First-principles data

formula & space group & case & theory & result \\
\hline
ordered W$_{0.5}$Mo$_{0.5}$STe & - & vanadium substituting for molybdenum in a sheet, under +2.4% of biaxial strain in its plane, 25% V & DFT-PBEsol & cell spin magnetic moment 0.993 Bohr magnetons; largest local magnetic moment (spin contribution) 0.363 Bohr magnetons \\
HfNi$_{4}$As$_{2}$ & P4$_{2}$/mnm & - & PET-OMat-S (machine-learned potential) & V/N 13.3 A^3/atom \\